formula & symmetry & method & result \\
\hline
CaMgGa$_{3}$ & #63 & DFT-r2SCAN & ε$_{2}$ at 3 eV excluding the intraband (Drude) term 17; ε$_{2}$ at 5 eV excluding the intraband (Drude) term 5.7 \\
VCr$_{3}$Mn$_{2}$ & #8 & DFT-r2SCAN & average Bader volume per V atom 12.0 Å^3; average Bader volume per Cr atom 13.5 Å^3; average Bader volume per Mn atom 14.1 Å^3 \\
C26H26F2O2Ti & C2 & DFT-HSE06 & calculated min. direct gap 3.83 eV; calculated E$_{g}$^SOC 3.75 eV \\
BaZn(CO3)F2 & P63/m & r2SCAN shifted to the HSE06 gap & ordinary refractive index at 589 nm 1.69; RI at 589 nm (along c) 1.59 \\